Calculated properties

Crystal, Case, Theory, new Ir–Cl bond length in the first product [Å], MBO of the newly formed Ir–Cl bond in product 1, q_Hirshfeld(Ir) in product 1 [e], r(H–O) for the bond formed in the second product [Å], Second-product Mayer bond order for the newly created H–O bond
Ir(hfac)(CO)2(g) + HCl(g) → IrCl(CO)2(g) + Hhfac(g), "Hhfac: hexafluoroacetylacetone (enol), hfac: hexafluoroacetylacetonate", ωB97X-D3(BJ), 2.23, 0.98, 0.11, 0.99, 0.88